Relaxed structures from a DFT study of the reaction O-H* + O-GaMe2* → (O)2GaMe* + CH4 (later ligand exchange; following O-H* + GaMe3 → O-GaMe2* + CH4; the grafted Ga is bonded to one O and one OH of the surface) on hydroxylated monoclinic HfO2(-111), with 2.3 terminal OH and 2.3 bridging OH per nm²

They can include metastable forms, forms that only their symmetry keeps from distorting, and reference structures, such as a clean host or a free molecule. Many lattices were held, and may come from another functional. Learned potentials proposed many of the starting structures, and made any amorphous part.

A slab (2 C, 1 Ga, 17 H, 36 Hf and 78 O atoms), relaxed in r2SCAN+rVV10 with the first 45 atoms held:
134
Lattice="11.8704 0 0 -4.9449 11.0328 0 0 0 27.5" pbc="T T F"
H 5.751 0.775 6.004
H 0.148 4.439 6
H 6.411 8.122 6.001
O 6.536 0.742 6.556
O 0.933 4.409 6.553
O 7.196 8.091 6.554
H 7.313 2.317 6.789
H 1.708 5.995 6.787
H -3.897 9.674 6.787
O 7.827 3.063 7.194
O 2.221 6.74 7.193
O -3.384 10.418 7.194
O 10.59 0.437 7.717
O 4.985 4.115 7.717
O -0.62 7.793 7.717
O 4.18 0.523 7.891
O -1.425 4.201 7.891
O 4.84 7.878 7.891
O 1.743 1.992 8.309
Hf 9.5 2.307 8.263
O 8.008 5.67 8.308
Hf 3.895 5.984 8.263
O 2.403 9.348 8.307
Hf -1.71 9.662 8.263
Hf 6.26 0.164 8.485
O 8.253 0.694 8.528
Hf 3.756 2.563 8.468
Hf 0.655 3.841 8.484
O 2.648 4.372 8.528
Hf -1.849 6.241 8.467
Hf 6.92 7.519 8.484
O -2.957 8.05 8.527
Hf 4.416 9.918 8.467
Hf 0.508 0.409 8.787
Hf 6.774 4.087 8.787
Hf 1.168 7.764 8.787
O 5.817 2.116 9.188
O 0.213 5.793 9.187
O 6.478 9.47 9.187
O -0.556 2.245 9.378
O 5.71 5.923 9.378
O 0.104 9.6 9.378
O 8.502 3.201 9.728
O 2.897 6.879 9.728
O -2.708 10.556 9.728
O 3.699 2.764 10.435
O -1.908 6.442 10.435
O 4.36 10.12 10.436
O 6.614 0.157 10.785
O 1.003 3.825 10.783
O 7.27 7.505 10.784
O 0.205 0.296 10.939
O 6.473 3.975 10.937
O 0.865 7.653 10.938
Hf 5.489 1.979 11.291
Hf -0.115 5.657 11.293
Hf 6.153 9.333 11.294
Hf -0.271 2.274 11.545
Hf 5.994 5.956 11.542
Hf 0.393 9.634 11.544
O 4.226 0.414 11.609
O -1.381 4.089 11.618
O 4.885 7.769 11.621
O 9.618 1.683 11.678
Hf 8.513 3.5 11.746
O 4.016 5.362 11.673
O -1.584 9.037 11.678
Hf 2.903 7.178 11.758
Hf -2.695 10.849 11.757
Hf 8.359 0.108 11.988
Hf 2.75 3.797 11.979
Hf -2.851 7.472 11.985
O 1.766 1.795 12.352
O 8.032 5.475 12.351
O 2.423 9.157 12.352
O 7.235 1.955 12.52
O 1.628 5.626 12.5
O -3.971 9.304 12.504
O 4.55 3.014 12.832
O -1.059 6.685 12.842
O 5.206 10.362 12.842
O -0.285 2.524 13.577
O 5.982 6.199 13.573
O 0.374 9.899 13.571
O 8.79 3.532 13.916
O 3.187 7.195 13.917
O -2.404 10.883 13.927
O 2.421 3.655 14.072
O -3.185 7.329 14.082
O 3.078 11.016 14.09
Hf 1.47 1.676 14.507
Hf 7.728 5.37 14.512
Hf 2.105 9.05 14.534
O 5.597 1.413 14.743
O -0.02 5.059 14.729
O 6.257 8.741 14.727
Hf 7.604 1.944 14.751
Hf 4.481 3.216 14.793
Hf 1.978 5.602 14.791
Hf -1.118 6.884 14.808
Hf -3.616 9.285 14.797
Hf 5.152 10.556 14.808
O 0.239 0.09 15.006
Hf -1.26 3.462 15.039
O 6.507 3.773 15.027
Hf 4.996 7.148 15.026
O 0.894 7.431 15.002
Hf -0.567 10.815 15.063
O 9.631 1.553 15.367
O 4.049 5.243 15.402
O -1.555 8.914 15.401
O 3.263 1.677 15.565
O -2.346 5.334 15.571
O 3.927 9.005 15.554
O 1.107 10.071 16.048
O 0.41 2.71 16.092
O 6.674 6.395 16.094
H 0.927 3.465 16.491
H 7.189 7.155 16.488
O 1.689 4.995 16.718
O 7.959 8.678 16.72
O 7.327 1.673 16.848
H 6.74 2.354 17.196
H 2.482 4.944 17.26
H -3.119 8.633 17.263
Ga 1.696 10.983 17.641
H 4.273 1.055 17.791
H 4.171 10.576 18.11
H 3.27 9.058 18.242
C 4.956 0.541 18.48
C 3.241 10.125 18.469
H -0.525 10.719 18.903
H 5.152 1.235 19.304
H 3.207 10.25 19.554

A slab (2 C, 1 Ga, 17 H, 36 Hf and 78 O atoms), relaxed in r2SCAN+rVV10 with the first 45 atoms held:
134
Lattice="11.8704 0 0 -4.9449 11.0328 0 0 0 27.5" pbc="T T F"
H 5.751 0.775 6.004
H 0.148 4.439 6
H 6.411 8.122 6.001
O 6.536 0.742 6.556
O 0.933 4.409 6.553
O 7.196 8.091 6.554
H 7.313 2.317 6.789
H 1.708 5.995 6.787
H -3.897 9.674 6.787
O 7.827 3.063 7.194
O 2.221 6.74 7.193
O -3.384 10.418 7.194
O 10.59 0.437 7.717
O 4.985 4.115 7.717
O -0.62 7.793 7.717
O 4.18 0.523 7.891
O -1.425 4.201 7.891
O 4.84 7.878 7.891
O 1.743 1.992 8.309
Hf 9.5 2.307 8.263
O 8.008 5.67 8.308
Hf 3.895 5.984 8.263
O 2.403 9.348 8.307
Hf -1.71 9.662 8.263
Hf 6.26 0.164 8.485
O 8.253 0.694 8.528
Hf 3.756 2.563 8.468
Hf 0.655 3.841 8.484
O 2.648 4.372 8.528
Hf -1.849 6.241 8.467
Hf 6.92 7.519 8.484
O -2.957 8.05 8.527
Hf 4.416 9.918 8.467
Hf 0.508 0.409 8.787
Hf 6.774 4.087 8.787
Hf 1.168 7.764 8.787
O 5.817 2.116 9.188
O 0.213 5.793 9.187
O 6.478 9.47 9.187
O -0.556 2.245 9.378
O 5.71 5.923 9.378
O 0.104 9.6 9.378
O 8.502 3.201 9.728
O 2.897 6.879 9.728
O -2.708 10.556 9.728
O 3.7 2.767 10.434
O -1.907 6.442 10.435
O 4.358 10.124 10.435
O 6.611 0.149 10.781
O 1.007 3.829 10.784
O 7.271 7.505 10.784
O 0.207 0.297 10.938
O 6.471 3.978 10.936
O 0.865 7.652 10.935
Hf 5.494 1.978 11.293
Hf -0.115 5.655 11.294
Hf 6.149 9.336 11.292
Hf -0.267 2.279 11.542
Hf 5.997 5.955 11.545
Hf 0.39 9.633 11.538
O 4.226 0.411 11.614
O -1.381 4.09 11.616
O 4.886 7.768 11.617
O 9.628 1.684 11.681
O 4.019 5.364 11.677
Hf 2.907 7.175 11.749
O -1.589 9.035 11.675
Hf 8.509 3.493 11.756
Hf -2.697 10.848 11.753
Hf 8.355 0.125 11.989
Hf 2.755 3.796 11.982
Hf -2.854 7.469 11.984
O 1.776 1.792 12.349
O 2.423 9.154 12.346
O 8.027 5.473 12.355
O 7.238 1.951 12.496
O 1.635 5.633 12.504
O -3.977 9.304 12.508
O 4.552 3.015 12.835
O -1.062 6.682 12.84
O 5.201 10.36 12.838
O -0.256 2.552 13.565
O 5.981 6.208 13.583
O 0.373 9.881 13.573
O 8.792 3.535 13.929
O 3.203 7.226 13.928
O -2.399 10.877 13.925
O 2.429 3.658 14.077
O -3.189 7.328 14.08
O 3.074 11.013 14.088
Hf 1.474 1.683 14.504
Hf 7.732 5.358 14.514
Hf 2.113 9.039 14.496
O 5.583 1.388 14.718
O -0.01 5.066 14.734
O 6.236 8.748 14.746
Hf 7.587 1.93 14.839
Hf 4.492 3.209 14.798
Hf 1.982 5.606 14.792
Hf -1.117 6.882 14.804
Hf -3.623 9.281 14.792
Hf 5.154 10.578 14.799
O 0.249 0.09 14.989
Hf -1.259 3.463 15.028
O 6.499 3.771 15.014
Hf 5.004 7.144 15.039
O 0.898 7.434 14.989
Hf -0.59 10.816 15.045
O 9.706 1.556 15.326
O 4.05 5.251 15.402
O -1.564 8.907 15.4
O 3.264 1.671 15.568
O -2.341 5.341 15.573
O 3.889 9.064 15.632
O 0.421 2.711 16.092
O 6.679 6.394 16.102
O 1.072 10.025 16.074
H 0.936 3.468 16.486
H 7.194 7.152 16.495
O 1.698 5.014 16.725
O 7.95 8.7 16.728
O 7.418 1.452 16.76
H 2.505 4.958 17.246
H -3.119 8.644 17.257
Ga 2.133 10.853 17.34
H -0.987 10.093 17.777
H 4.314 0.813 18.022
H 2.648 0.222 18.151
C -1.252 11 18.33
H 3.605 9.747 19.044
C 2.535 9.958 18.998
H 1.983 9.019 19.052
H -1.093 10.809 19.392
H 2.27 10.592 19.846

A slab (2 C, 1 Ga, 17 H, 36 Hf and 78 O atoms), relaxed in r2SCAN+rVV10 with the first 45 atoms held:
134
Lattice="11.8704 0 0 -4.9449 11.0328 0 0 0 27.5" pbc="T T F"
H 5.751 0.775 6.004
H 0.148 4.439 6
H 6.411 8.122 6.001
O 6.536 0.742 6.556
O 0.933 4.409 6.553
O 7.196 8.091 6.554
H 7.313 2.317 6.789
H 1.708 5.995 6.787
H -3.897 9.674 6.787
O 7.827 3.063 7.194
O 2.221 6.74 7.193
O -3.384 10.418 7.194
O 10.59 0.437 7.717
O 4.985 4.115 7.717
O -0.62 7.793 7.717
O 4.18 0.523 7.891
O -1.425 4.201 7.891
O 4.84 7.878 7.891
O 1.743 1.992 8.309
Hf 9.5 2.307 8.263
O 8.008 5.67 8.308
Hf 3.895 5.984 8.263
O 2.403 9.348 8.307
Hf -1.71 9.662 8.263
Hf 6.26 0.164 8.485
O 8.253 0.694 8.528
Hf 3.756 2.563 8.468
Hf 0.655 3.841 8.484
O 2.648 4.372 8.528
Hf -1.849 6.241 8.467
Hf 6.92 7.519 8.484
O -2.957 8.05 8.527
Hf 4.416 9.918 8.467
Hf 0.508 0.409 8.787
Hf 6.774 4.087 8.787
Hf 1.168 7.764 8.787
O 5.817 2.116 9.188
O 0.213 5.793 9.187
O 6.478 9.47 9.187
O -0.556 2.245 9.378
O 5.71 5.923 9.378
O 0.104 9.6 9.378
O 8.502 3.201 9.728
O 2.897 6.879 9.728
O -2.708 10.556 9.728
O 3.702 2.77 10.436
O -1.907 6.444 10.434
O 4.36 10.12 10.435
O 6.614 0.159 10.783
O 1.005 3.825 10.785
O 7.271 7.505 10.782
O 0.205 0.297 10.937
O 6.473 3.973 10.939
O 0.865 7.655 10.937
Hf 5.488 1.979 11.292
Hf -0.114 5.657 11.293
Hf 6.153 9.333 11.292
Hf -0.272 2.275 11.542
Hf 5.995 5.956 11.542
Hf 0.393 9.637 11.544
O 4.222 0.414 11.598
O -1.383 4.089 11.614
O 4.885 7.769 11.617
O 9.615 1.683 11.674
Hf 8.512 3.497 11.749
O 4.019 5.36 11.679
O -1.583 9.038 11.681
Hf 2.903 7.179 11.758
Hf -2.696 10.85 11.756
Hf 8.358 0.109 11.986
Hf 2.753 3.796 11.983
Hf -2.851 7.473 11.983
O 8.033 5.474 12.35
O 1.766 1.795 12.351
O 2.421 9.159 12.352
O 7.228 1.949 12.528
O 1.631 5.628 12.497
O -3.972 9.304 12.501
O 4.549 2.993 12.85
O -1.062 6.683 12.838
O 5.21 10.366 12.839
O -0.291 2.519 13.574
O 5.985 6.209 13.572
O 0.381 9.935 13.57
O 8.799 3.526 13.912
O 3.192 7.202 13.919
O -2.406 10.878 13.927
O 2.42 3.662 14.073
O -3.184 7.334 14.078
O 3.095 11.024 14.087
Hf 1.469 1.679 14.503
Hf 7.731 5.369 14.506
Hf 2.106 9.057 14.535
O -0.017 5.064 14.723
O 6.252 8.749 14.719
O 5.611 1.414 14.831
Hf 7.589 1.942 14.762
Hf 4.485 3.221 14.811
Hf 1.981 5.607 14.787
Hf -1.118 6.885 14.803
Hf -3.619 9.286 14.793
Hf 5.155 10.561 14.803
O 0.236 0.094 15.002
Hf -1.258 3.471 15.031
O 6.511 3.778 14.995
Hf 4.999 7.151 15.026
O 0.891 7.433 14.971
Hf -0.579 10.808 15.078
O 9.64 1.578 15.421
O 4.053 5.247 15.399
O -1.561 8.913 15.401
O 3.253 1.679 15.548
O -2.345 5.335 15.568
O 3.929 9.016 15.564
O 1.078 10.015 16.046
O 0.414 2.717 16.089
O 6.679 6.399 16.087
H 0.931 3.47 16.489
H 7.192 7.156 16.488
O 1.687 5.019 16.718
O 7.947 8.695 16.72
O 7.414 1.445 16.825
H 8.317 1.436 17.169
H 2.473 4.982 17.27
H -3.14 8.656 17.276
H 4.243 1.324 17.707
Ga 1.515 10.947 17.664
H 3.741 9.748 18.068
C 4.699 0.531 18.305
H -0.953 10.726 18.352
C 2.903 10.045 18.704
H 2.504 9.14 19.171
H 4.791 0.915 19.326
H 3.278 10.69 19.503

A slab (1 C, 1 Ga, 13 H, 36 Hf and 78 O atoms), relaxed in r2SCAN+rVV10 with the first 45 atoms held:
129
Lattice="11.8704 0 0 -4.9449 11.0328 0 0 0 27.5" pbc="T T F"
H 5.751 0.775 6.004
H 0.148 4.439 6
H 6.411 8.122 6.001
O 6.536 0.742 6.556
O 0.933 4.409 6.553
O 7.196 8.091 6.554
H 7.313 2.317 6.789
H 1.708 5.995 6.787
H -3.897 9.674 6.787
O 7.827 3.063 7.194
O 2.221 6.74 7.193
O -3.384 10.418 7.194
O 10.59 0.437 7.717
O 4.985 4.115 7.717
O -0.62 7.793 7.717
O 4.18 0.523 7.891
O -1.425 4.201 7.891
O 4.84 7.878 7.891
O 1.743 1.992 8.309
Hf 9.5 2.307 8.263
O 8.008 5.67 8.308
Hf 3.895 5.984 8.263
O 2.403 9.348 8.307
Hf -1.71 9.662 8.263
Hf 6.26 0.164 8.485
O 8.253 0.694 8.528
Hf 3.756 2.563 8.468
Hf 0.655 3.841 8.484
O 2.648 4.372 8.528
Hf -1.849 6.241 8.467
Hf 6.92 7.519 8.484
O -2.957 8.05 8.527
Hf 4.416 9.918 8.467
Hf 0.508 0.409 8.787
Hf 6.774 4.087 8.787
Hf 1.168 7.764 8.787
O 5.817 2.116 9.188
O 0.213 5.793 9.187
O 6.478 9.47 9.187
O -0.556 2.245 9.378
O 5.71 5.923 9.378
O 0.104 9.6 9.378
O 8.502 3.201 9.728
O 2.897 6.879 9.728
O -2.708 10.556 9.728
O 3.699 2.766 10.435
O -1.907 6.442 10.435
O 4.358 10.124 10.435
O 6.611 0.148 10.781
O 1.007 3.83 10.784
O 7.27 7.506 10.784
O 0.207 0.297 10.938
O 6.471 3.977 10.935
O 0.866 7.652 10.936
Hf 5.493 1.978 11.294
Hf -0.115 5.655 11.295
Hf 6.148 9.336 11.293
Hf -0.267 2.279 11.543
Hf 5.996 5.955 11.544
Hf 0.391 9.632 11.536
O 4.226 0.411 11.618
O -1.381 4.091 11.617
O 4.885 7.768 11.618
O 9.628 1.684 11.682
O 4.017 5.364 11.678
O -1.589 9.036 11.673
Hf 8.509 3.493 11.755
Hf 2.906 7.175 11.75
Hf -2.699 10.849 11.752
Hf 8.355 0.123 11.991
Hf 2.754 3.794 11.985
Hf -2.854 7.47 11.984
O 1.775 1.793 12.35
O 2.424 9.153 12.349
O 8.026 5.474 12.354
O 7.238 1.95 12.495
O 1.635 5.632 12.507
O -3.977 9.304 12.507
O 4.55 3.016 12.836
O -1.061 6.684 12.841
O 5.2 10.36 12.84
O -0.256 2.552 13.567
O 5.98 6.21 13.581
O 0.377 9.874 13.57
O 8.791 3.537 13.927
O 3.197 7.227 13.93
O -2.407 10.879 13.919
O 2.429 3.653 14.082
O -3.19 7.329 14.079
O 3.07 11.011 14.09
Hf 1.471 1.683 14.508
Hf 7.73 5.36 14.513
Hf 2.111 9.039 14.504
O 5.583 1.388 14.704
O -0.012 5.069 14.735
O 6.233 8.748 14.745
Hf 7.587 1.933 14.831
Hf 4.491 3.205 14.8
Hf 1.981 5.606 14.794
Hf -1.118 6.884 14.807
Hf -3.627 9.281 14.791
Hf 5.149 10.577 14.802
O 0.245 0.089 14.991
Hf -1.261 3.464 15.028
O 6.496 3.773 15.007
Hf 5.001 7.144 15.038
O 0.896 7.437 14.999
Hf -0.595 10.816 15.024
O 9.704 1.557 15.32
O 4.049 5.25 15.399
O -1.567 8.917 15.398
O 3.266 1.658 15.579
O -2.342 5.343 15.572
O 3.886 9.06 15.633
O 0.418 2.712 16.091
O 6.674 6.394 16.101
O 1.048 10.04 16.09
H 0.932 3.468 16.489
H 7.19 7.153 16.494
O 1.696 5.011 16.725
O 7.953 8.685 16.722
O 7.414 1.471 16.755
H 2.499 4.955 17.251
H -3.117 8.631 17.252
Ga 2.085 10.893 17.361
H 3.341 9.486 19.009
C 2.417 10.064 19.068
H 1.6 9.388 19.32
H 2.527 10.823 19.842

A slab (1 C, 1 Ga, 13 H, 36 Hf and 78 O atoms), relaxed in r2SCAN+rVV10 with the first 45 atoms held:
129
Lattice="11.8704 0 0 -4.9449 11.0328 0 0 0 27.5" pbc="T T F"
H 5.751 0.775 6.004
H 0.148 4.439 6
H 6.411 8.122 6.001
O 6.536 0.742 6.556
O 0.933 4.409 6.553
O 7.196 8.091 6.554
H 7.313 2.317 6.789
H 1.708 5.995 6.787
H -3.897 9.674 6.787
O 7.827 3.063 7.194
O 2.221 6.74 7.193
O -3.384 10.418 7.194
O 10.59 0.437 7.717
O 4.985 4.115 7.717
O -0.62 7.793 7.717
O 4.18 0.523 7.891
O -1.425 4.201 7.891
O 4.84 7.878 7.891
O 1.743 1.992 8.309
Hf 9.5 2.307 8.263
O 8.008 5.67 8.308
Hf 3.895 5.984 8.263
O 2.403 9.348 8.307
Hf -1.71 9.662 8.263
Hf 6.26 0.164 8.485
O 8.253 0.694 8.528
Hf 3.756 2.563 8.468
Hf 0.655 3.841 8.484
O 2.648 4.372 8.528
Hf -1.849 6.241 8.467
Hf 6.92 7.519 8.484
O -2.957 8.05 8.527
Hf 4.416 9.918 8.467
Hf 0.508 0.409 8.787
Hf 6.774 4.087 8.787
Hf 1.168 7.764 8.787
O 5.817 2.116 9.188
O 0.213 5.793 9.187
O 6.478 9.47 9.187
O -0.556 2.245 9.378
O 5.71 5.923 9.378
O 0.104 9.6 9.378
O 8.502 3.201 9.728
O 2.897 6.879 9.728
O -2.708 10.556 9.728
O 3.699 2.767 10.435
O -1.907 6.442 10.435
O 4.358 10.124 10.435
O 6.61 0.148 10.78
O 1.007 3.83 10.785
O 7.27 7.505 10.784
O 0.207 0.297 10.939
O 6.47 3.978 10.935
O 0.865 7.651 10.935
Hf 5.493 1.979 11.294
Hf -0.115 5.655 11.295
Hf 6.148 9.336 11.292
Hf -0.267 2.279 11.543
Hf 5.996 5.955 11.545
Hf 0.39 9.632 11.535
O 4.226 0.411 11.617
O -1.381 4.091 11.618
O 4.885 7.768 11.618
O 9.628 1.684 11.681
O 4.017 5.364 11.678
Hf 2.907 7.175 11.75
O -1.589 9.036 11.673
Hf 8.509 3.493 11.755
Hf -2.699 10.848 11.752
Hf 8.355 0.124 11.989
Hf 2.754 3.794 11.985
Hf -2.854 7.47 11.985
O 1.775 1.793 12.35
O 2.423 9.153 12.347
O 8.026 5.474 12.355
O 7.238 1.951 12.493
O 1.635 5.632 12.508
O -3.978 9.303 12.508
O 4.55 3.017 12.836
O -1.061 6.684 12.842
O 5.2 10.361 12.839
O -0.255 2.552 13.567
O 5.979 6.208 13.583
O 0.375 9.873 13.569
O 8.79 3.536 13.928
O 3.199 7.229 13.932
O -2.406 10.879 13.92
O 2.429 3.653 14.083
O -3.191 7.329 14.08
O 3.069 11.012 14.087
Hf 1.472 1.682 14.508
Hf 7.731 5.358 14.514
Hf 2.109 9.039 14.5
O 5.583 1.387 14.703
O -0.012 5.068 14.735
O 6.229 8.748 14.746
Hf 7.585 1.931 14.834
Hf 4.491 3.205 14.801
Hf 1.98 5.606 14.795
Hf -1.119 6.884 14.807
Hf -3.628 9.281 14.792
Hf 5.15 10.579 14.801
O 0.245 0.089 14.99
Hf -1.261 3.463 15.027
O 6.496 3.771 15.012
Hf 5.002 7.142 15.04
O 0.896 7.436 14.996
Hf -0.593 10.816 15.027
O 9.705 1.556 15.322
O 4.049 5.249 15.4
O -1.569 8.916 15.398
O 3.267 1.658 15.579
O -2.343 5.342 15.572
O 3.879 9.071 15.638
O 0.418 2.711 16.091
O 6.676 6.392 16.101
O 1.048 10.035 16.086
H 0.932 3.466 16.49
H 7.193 7.151 16.492
O 1.697 5.015 16.727
O 7.947 8.686 16.723
O 7.416 1.454 16.752
H 2.502 4.953 17.249
H -3.123 8.63 17.254
Ga 2.145 10.851 17.331
H 2.297 8.906 18.91
C 2.562 9.961 18.987
H 3.628 10.057 19.201
H 2.004 10.416 19.807

A slab (1 C, 1 Ga, 13 H, 36 Hf and 78 O atoms), relaxed in r2SCAN+rVV10 with the first 45 atoms held:
129
Lattice="11.8704 0 0 -4.9449 11.0328 0 0 0 27.5" pbc="T T F"
H 5.751 0.775 6.004
H 0.148 4.439 6
H 6.411 8.122 6.001
O 6.536 0.742 6.556
O 0.933 4.409 6.553
O 7.196 8.091 6.554
H 7.313 2.317 6.789
H 1.708 5.995 6.787
H -3.897 9.674 6.787
O 7.827 3.063 7.194
O 2.221 6.74 7.193
O -3.384 10.418 7.194
O 10.59 0.437 7.717
O 4.985 4.115 7.717
O -0.62 7.793 7.717
O 4.18 0.523 7.891
O -1.425 4.201 7.891
O 4.84 7.878 7.891
O 1.743 1.992 8.309
Hf 9.5 2.307 8.263
O 8.008 5.67 8.308
Hf 3.895 5.984 8.263
O 2.403 9.348 8.307
Hf -1.71 9.662 8.263
Hf 6.26 0.164 8.485
O 8.253 0.694 8.528
Hf 3.756 2.563 8.468
Hf 0.655 3.841 8.484
O 2.648 4.372 8.528
Hf -1.849 6.241 8.467
Hf 6.92 7.519 8.484
O -2.957 8.05 8.527
Hf 4.416 9.918 8.467
Hf 0.508 0.409 8.787
Hf 6.774 4.087 8.787
Hf 1.168 7.764 8.787
O 5.817 2.116 9.188
O 0.213 5.793 9.187
O 6.478 9.47 9.187
O -0.556 2.245 9.378
O 5.71 5.923 9.378
O 0.104 9.6 9.378
O 8.502 3.201 9.728
O 2.897 6.879 9.728
O -2.708 10.556 9.728
O 3.699 2.768 10.435
O -1.907 6.442 10.435
O 4.358 10.123 10.434
O 6.61 0.148 10.78
O 1.008 3.831 10.785
O 7.27 7.505 10.784
O 0.208 0.297 10.939
O 6.47 3.978 10.935
O 0.864 7.651 10.935
Hf 5.493 1.979 11.294
Hf -0.115 5.656 11.295
Hf 6.148 9.336 11.292
Hf -0.266 2.279 11.543
Hf 5.997 5.955 11.544
Hf 0.389 9.632 11.534
O 4.225 0.411 11.615
O -1.381 4.091 11.618
O 4.886 7.767 11.62
O 9.629 1.685 11.681
O 4.018 5.365 11.679
Hf 2.907 7.175 11.749
O -1.59 9.035 11.673
Hf 8.509 3.494 11.755
Hf -2.698 10.848 11.753
Hf 8.355 0.126 11.987
Hf 2.755 3.794 11.986
Hf -2.854 7.47 11.985
O 2.421 9.153 12.344
O 1.777 1.793 12.35
O 8.025 5.474 12.356
O 7.238 1.953 12.491
O 1.637 5.633 12.508
O -3.978 9.303 12.51
O 4.551 3.017 12.837
O -1.063 6.683 12.842
O 5.2 10.361 12.836
O -0.253 2.552 13.566
O 5.978 6.204 13.584
O 0.373 9.876 13.568
O 8.791 3.536 13.929
O 3.203 7.233 13.935
O -2.403 10.878 13.922
O 2.429 3.654 14.084
O -3.192 7.328 14.081
O 3.069 11.014 14.081
Hf 1.474 1.681 14.508
Hf 7.732 5.355 14.515
Hf 2.106 9.038 14.494
O 5.584 1.386 14.705
O -0.012 5.068 14.736
O 6.224 8.748 14.747
Hf 7.586 1.928 14.838
Hf 4.492 3.204 14.803
Hf 1.981 5.606 14.796
Hf -1.12 6.883 14.807
Hf -3.628 9.28 14.793
Hf 5.15 10.582 14.798
O 0.247 0.088 14.988
Hf -1.259 3.463 15.027
O 6.498 3.768 15.02
Hf 5.005 7.138 15.038
O 0.895 7.435 14.987
Hf -0.589 10.814 15.034
O 9.71 1.556 15.319
O 4.049 5.248 15.4
O -1.571 8.914 15.401
O 3.268 1.658 15.58
O -2.342 5.341 15.573
O 3.869 9.091 15.649
O 0.42 2.711 16.092
O 6.677 6.392 16.101
O 1.053 10.024 16.083
H 0.932 3.464 16.493
H 7.192 7.153 16.492
O 7.431 1.422 16.747
O 1.695 5.029 16.729
O 7.935 8.688 16.723
H 2.496 4.977 17.259
H -3.142 8.636 17.265
Ga 2.232 10.79 17.288
H 2.323 8.85 18.88
H 3.844 9.772 18.915
C 2.756 9.851 18.886
H 2.422 10.39 19.774
